Calculated properties

rhombohedral cadmium beryllium telluride (Cd3BeTe4) (R3m, No. 160)
functional: r2SCAN meta-GGA
calculated E_g^dir: 1.452 eV